DFT results

With DFT-r2SCAN, we obtain for Mo Σ11(113) with S_i at GB site 1 an energy of segregation per defect of -2.97 eV, a grain boundary excess energy of 0.6 J/m^2, a GB excess volume of 0.631 Å and a RA of 1.132 fΩ m².